Computed values

compound  symmetry  method  theoretical lowest direct bandgap [eV]
NH4AlGeO4  Pna21  HSE06  5.87